Computed values

Within r2SCAN+rVV10, the removal of one surface atom as PF3(g) on F/InP(110) with 16.3 F atoms nm⁻² adsorbed on the originally clean surface (1.47 nm² surface cell) (remark: not checked against measurements; a rebuilt layer, which a real surface needn't reach; an upper bound) is found to have a removal energy (at the easiest site found, with any ligands taken from the surface) of 1.44 eV. Within HSE06//r2SCAN+rVV10, the removal of one surface atom as SiI(g) on initially clean Si(111)-(2×2) adatom–rest-atom surface after adsorption of 2.6 I atoms per nm² (1.53 nm² surface cell) (remark: not checked against measurements; a rebuilt layer, which a real surface needn't reach; an upper bound) is found to have a removal energy (at the easiest site found, with any ligands taken from the surface) of 4.50 eV. The removal of one surface atom as AuCl(g) on gold (111) surface, bare before adsorption, with 1.1 × 10¹⁴ Cl atoms/cm² adsorbed (0.87 nm² surface cell) was studied in r2SCAN+rVV10 (remark: not checked against measurements; an upper bound), where its removal energy (at the easiest site found, with any ligands taken from the surface) equals 4.15 eV. Within r2SCAN+rVV10, the removal of one surface atom as Nb(g) on initially bare Nb(110), after adsorbing 4.3 O per nm² (0.92 nm² cell) (remark: not checked against measurements; an upper bound) is found to have a removal energy (at the easiest site found, with any ligands taken from the surface) of 7.45 eV.